First-principles data

Nb5Mo3 (P4/mmm), at 3 GPa / r2SCAN / change in volume -1.378 %
Sn6Si3Ge (R3m), at 4.5 GPa / r2SCAN / change in volume -6.634 %
Zr3S4Te2 (P-3m1), at 3 GPa / r²SCAN+rVV10 / change in volume -7.271 %
Ga2AlPAs2 (I-4m2), at 1 GPa / r2SCAN / change in volume -1.228 %
magnesium sulfide (P42/mnm), at 4 GPa / r2SCAN / change in volume -6.656 %
NbWRu6Si4 (I4/mmm), at 2 GPa / PBEsol / change in volume -0.689 %
chalcopyrite zinc silicon arsenide, at 2 GPa / r2SCAN / change in volume -2.425 %
Zr2CO (R-3m), at 4 GPa / r2SCAN / change in volume -1.819 %